Computed values

At the DFT (PBEsol) level, Pb2SnS3 (Pmmn) ((001) plane strained biaxially by +1%) shows a strain energy Es of 2.309 meV atom⁻¹ and a mean in-plane stress σ∥ (positive = tensile) of 1.491 GPa.
According to r2SCAN meta-GGA, Pb4CGe3 (P3m1) has a cell volume per atom of 27.6 Å³/atom.
At the DFT-LDA level, MoTa2Se3Te3 (P3m1) shows a density of states N(E) averaged over approximately EF ± 0.2 eV of 0.526 states/eV per atom.
At the HSE06 hybrid DFT level, AgAlZrSe4 (I-4) shows a mass density of 4.479 g/cm3, a ⟨dNN⟩ of 2.454 Å, a lattice constant a of 6.046 Å, a c-axis lattice parameter of 10.99 Å and a mean Zr-site bond distance (CN = 4) of 2.541 Å.